Calculated properties

## BiNiPtO6 (P42nm)
r2SCAN+U results
TN: 71 K
mean-field estimate of the ordering temperature: 117 K
Weiss constant θ: -66 K
magnon bandwidth W: 190 meV
maximum magnon velocity: 4.9 km s⁻¹
spin-wave velocity along the slowest direction: 3.3 km s⁻¹

## Mg2O3Zn (Cmc2_1, No. 36)
HSE06 results
theoretical E_gap: 4.30 eV